Calculated properties

the reaction AlH2Cl* → AlHCl* + H* on Mo(110) was studied in RPBE//rev-vdW-DF2, where its transition-state energy relative to the adsorbed reactant equals 0.03 eV and its transition-state energy referenced to the vapor-phase reactant equals -2.55 eV.
the surface step Ru(CH2C(CH)CH2)(CO)3* → Ru(CO)3* + CH2C(CH)CH2* on the Ru(10-15) surface was studied in optB88-vdW//rev-vdW-DF2 (remark: the same calculation in rev-vdW-DF2 missed its lab check; the barrier may be too low, as DFT didn't follow the whole path), where its transition-state energy relative to the adsorbed reactant equals 0.48 eV.
Within optB88-vdW//rev-vdW-DF2, the surface reaction SiIOH(a) → SiOH(a) + I(a) on the Si termination of hexagonal MoSi2(10-11) (remark: the same calculation in rev-vdW-DF2 missed its lab check; the saddle has no imaginary mode on a rigid slab; the barrier may be too low, as DFT didn't follow the whole path) is found to have a transition-state energy relative to the adsorbed reactant of 0.35 eV.
the reaction RhCp(CO)2* → RhCp(CO)* + CO* on Rh(111) precovered with 5.7 NH per nm² (supercell area of 1.57 nm²) was studied in RPBE//rev-vdW-DF2, where its transition-state energy relative to the adsorbed reactant equals 0.28 eV, its transition-state energy referenced to the vapor-phase reactant equals -0.19 eV and its change in apparent activation energy relative to the clean surface, both measured from the gas phase equals 1.19 eV.
the reaction SiF2CH3* → SiFCH3* + F* on Si-terminated NbSi2(10-12) was studied in optB88-vdW//rev-vdW-DF2 (remark: the same calculation in rev-vdW-DF2 missed its lab check), where its transition-state energy relative to the adsorbed reactant equals 0.45 eV.
the reaction SiCl2I* → SiClI* + Cl* on Si/Ti-terminated C54-TiSi2(131) (axes a < b < c) was studied in rev-vdW-DF2 (remark: this method missed its lab check; the saddle is mainly another motion than the bond's breaking; further bonds break past the saddle), where its transition-state energy relative to the adsorbed reactant equals 0.51 eV.
Within RPBE//rev-vdW-DF2, the reaction Ir(EtCp)(cod)* → Ir(cod)* + (EtCp)* on Ir(111) precovered with 1.2 (EtCp) per nm² (1.61 nm² cell, cod: 1,5-cyclooctadiene) (remark: the barrier may be too high, as the path starts above the reactants' lowest state; the saddle is mainly another motion than the bond's breaking; the reactant is unbound in this method, so this means little) is found to have a transition-state energy relative to the adsorbed reactant of 1.54 eV.
the reaction Al(CH3CH(CH2)CH3)2(dmap)* → Al(CH3CH(CH2)CH3)(dmap)* + CH3CH(CH2)CH3* on Al/Ni-terminated NiAl(110) (dmap: 1-dimethylamino-2-propoxide) was studied in r2SCAN+rVV10//rev-vdW-DF2 (remark: the same calculation in rev-vdW-DF2 missed its lab check), where its transition-state energy relative to the adsorbed reactant equals 0.46 eV and its transition-state energy referenced to the vapor-phase reactant equals -1.50 eV.
CH3CH2CH2CH* dissociation to CH3CH2CH2C* + H* on the (110) face of the γ phase of TiAl, Al-terminated was studied in r2SCAN+rVV10//rev-vdW-DF2 (remark: the same calculation in rev-vdW-DF2 missed its lab check; the slab's lower magnetic state isn't used), where its transition-state energy relative to the adsorbed reactant equals 0.43 eV.
CH3CH2CH2CH3* → CH3CH2CH2CH2* + H* on the Al-terminated RuAl(100) surface was studied in RPBE//rev-vdW-DF2 (remark: the reactant is unbound in this method, so this means little), where its transition-state energy relative to the adsorbed reactant equals 1.74 eV.